* orthorhombic TiTaMo (Imma), applied [100]–[001] shear of +5.4%: PET-OMat-S (machine-learned potential) total energy per atom referenced to zero strain 8.781 meV/atom, shear stress 3.138 GPa
* orthorhombic Sc2GaAl2As5 (Imm2): DFT (PBEsol) ρ 3.959 g/cc, nearest-neighbor distance averaged over all atoms 2.491 Å, lattice parameter a 4.061 Å, lattice constant b 21.25 Å, cell parameter along the c axis 5.719 Å, mean bond length between the As site and its 4 nearest neighbours 2.527 Å
* monoclinic Si5C3Ge2 (Cm), under uniaxial strain of +2.4% in the [001] direction: DFT (PBEsol) average DOS within approximately ±0.2 eV of the Fermi level 0.226 states/eV per atom, σ (uniaxial, tension positive) 3.177 GPa
* ErSi2 (P6/mmm), -3% biaxial strain in the (0001) plane, other dimensions held: DFT (PBEsol) maximum local spin moment 2.347 Bohr magnetons, average of the two in-plane principal stresses (tension taken as positive) -8.774 GPa
* orthorhombic MnCoNi2 (Pmmm), (001) in-plane biaxial strain of -2.4%: r2SCAN meta-GGA (remark: not the ground state) average DOS within approximately ±0.2 eV of the Fermi level 0.508 states/eV per atom, mean Fermi velocity ⟨vF⟩ 4.491 10⁵ m/s, spin polarisation near the Fermi level -47.79 %, maximum local spin moment 3.506 Bohr magnetons
* tetragonal Sr2HfZrO6 (P4/mmm), under 5 GPa: revPBE me* 0.49 m_e
* rhombohedral In2PSb (R3m): PET-OMat-S (machine-learned potential) C44 16.96 GPa
* hexagonal SnGe2 (P-6m2): DFT (PBE) lattice parameter a 4.271 Å, cell parameter along the c axis 21.17 Å, ρ 5.242 g/cc, nearest-neighbor distance averaged over all atoms 2.568 Å